Calculated properties

Ba2TiO4 in the Ruddlesden-Popper structure, (001) film at 0% biaxial strain, space group Fmm2, the ideal Ruddlesden-Popper cell's axes a ≤ b by r2SCAN+rVV10 (remark: not checked against measurements; functionals disagree on whether it's polar) -> average a-axis polar displacement of titanium atoms 0.061 angstrom, mean Ti polar displacement along the b axis 0.061 angstrom, mean polar off-centring of titanium along the c axis 0.000 angstrom
anatase-phase TiO2 with 2 Al substituted for Ti and 1 O atom removed in a cell of 8 formula units, SQS, no configurational averaging, zero stress, space group: P-1, axes: ideal anatase cell, a ≤ b by PBEsol (remark: not checked against measurements; the anatase cell is partly reconstructed) -> length of lattice vector a 3.428 angstrom, unit cell parameter b 3.646 angstrom, c-axis lattice constant 10.265 angstrom, volume per formula unit 31.32 Å3, largest cell-angle deviation Δθ_max from 90° 12.0 deg
CoSi (cobalt monosilicide) in P213, cobalt-site titanium (Ti_Co) by PBEsol + defect scattering theory (remark: not checked against measurements; only the initial slope, as a whole at.% may add far less; may not be converged with the cell's size; it's magnetic in only some functionals) -> residual resistivity per atomic percent in the dilute limit 3150 μΩ cm per at.%
gaseous Si(OEt)3, name: triethoxosilicon by ωB97M-V//ωB97X-D3(BJ) -> Si 3p character of the orbital vacated on vertical ionization 31 %, O 2p character of the orbital vacated on vertical ionization 29 %, Si 3s character of the orbital vacated on vertical ionization 27 %, weight of the vertical-ionisation hole orbital outside the span of the occupied free-atom shells 6 %, r.m.s. radius of the orbital that loses an electron on vertical ionisation 1.7 angstrom
iPrOH adsorbed on α-cristobalite SiO2(101) with 4.9 Si-CH3 per nm², coverage 0.61 × 10¹⁴ cm⁻², molecular state by r2SCAN+rVV10 -> net QTAIM charge of the adsorbate -0.01 e, vacuum level shift upon adsorption -0.02 eV
InGaZnO4 (amorphous), O atom (neighbours Zn at 1.94 Å (which has 4 O), Zn at 1.97 Å (4 O), In at 2.16 Å (4 O), In at 2.16 Å (5 O); 2.74 Å from the defect) at an O vacancy holding two H (charge 0; as two H on metals; the missing O was bonded to 1 In, 1 Ga and 1 Zn; nearest metals Ga at 1.9 Å, Zn at 2.3 Å, In at 2.5 Å, Ga at 2.8 Å and Ga at 3.1 Å) by HSE06 on r2SCAN geometries (remark: such values missed their lab check; a learned potential made the glass; includes a lasting rearrangement of the glass) -> electric quadrupole coupling constant C_Q of the O-17 nucleus 1.79 MHz, electric-field-gradient (EFG) asymmetry η 0.72
the gas-phase dissociation ScCl3(AsH3) → ScCl2(AsH3) + Cl by r2SCAN-D4//ωB97X-D3(BJ) (remark: not checked against measurements) -> ΔE_diss(0 K) 5.32 eV
3-layer stack of GaS in AbbA CaaC AccA stacking, stacking order: bottom → top, anions: uppercase by r2SCAN+rVV10 (remark: not checked against measurements) -> projected weight of the lowest-energy conduction band state on layer 2 from the bottom 54 %, projected weight of the lowest-energy conduction band state on layer 3 from the bottom 29 %
reaction SiHOC(CH3)(CHC(CH3)(O))* → acac* + SiH* on Ni/Si-terminated NiSi(010) (axes b < a < c), acac: acetylacetonate by r2SCAN+rVV10//rev-vdW-DF2 (remark: not checked against measurements) -> surface reaction energy ΔE, each adsorbate in its own cell -0.78 eV
clean (110) face of GaAs, reaction Sn (adatom) + Ga (top layer) → Sn (top layer) + Ga (adatom) (an adatom's exchange into the top layer), slab model with a 1.35 nm² lateral cell by rev-vdW-DF2//r2SCAN+rVV10 (remark: not checked against measurements) -> reaction barrier 0.99 eV, backward reaction barrier 1.13 eV
bare Cu(111), tetrakis(dimethylamido)hafnium adsorbed on a full inhibitor layer of pivalic acid (bound by tBuCOOH → C5H9O2* + ½ H2; 3.4 per nm²), 1.48 nm² cell by r2SCAN+rVV10 (remark: not checked against measurements) -> E_ads of the molecule (negative = bound) -0.62 eV
a parallel bilayer of H-MoTe2 in AbA BcB stacking, sites lettered from the bottom, anions in capitals by rev-vdW-DF2 (remark: not checked against measurements) -> valence band edge referenced to the upper vacuum level -5.088 eV, conduction band minimum relative to the top vacuum level -4.073 eV